Compound, System, Theory, Remark, Result
interstitial molecular O2 in amorphous InGaZnO4 quenched at 3 K/ps, "in the configuration beside a void that for defect charge 0 is triplet-state O2, one oxygen atom having a 2.58 Å bond to indium and the other no bond to a metal", HSE06 (relaxed in HSE06), "a learned potential made the glass; not checked against measurements, and a related check on crystals missed; one site in one model", effective correlation energy U_eff 0.29 eV
a Si dangling bond (backed by three C) near the interface of SiO2 on the polar faces of 4H-SiC (model 2), "0.8 Å into the 4H-SiC from interface 1, the Si face, (0001), of 4H-SiC against SiO2", r2SCAN meta-GGA, one site in one model; the same calculation in HSE06 failed its lab check, "effective electron correlation energy, U_eff, of the defect in charge state 0 1.25 eV"